Simulation summary

* ScAuSe2 (R-3m): vdW-DF-cx average volume per atom 25.4 Å^3/atom